r2SCAN predicts that orthorhombic Sn3InMg (Ama2) has a DOS(EF) (with SOC) of 0.35 per eV per atom.
r2SCAN gives tetragonal In3AuSc4 (P4/mmm) a DOS(EF) (with SOC) of 0.67 per eV per atom.